First-principles data

## SiC (P63mc), Mo on Si's site at the C core of the basal 90° Shockley partial, 4H polytype, Burgers vector 1/3⟨1-100⟩, line along ⟨11-20⟩, glide plane (0001), core structure: glide set, with the double-period reconstruction, one defect per 12.3 Å of line
HSE06 on r2SCAN geometries results
remark: the same calculation in r2SCAN missed its lab check in Si
binding energy to the dislocation (positive if they attract, charge 0): 1.43 eV
binding energy to the dislocation (positive if they attract, charge +1): 1.23 eV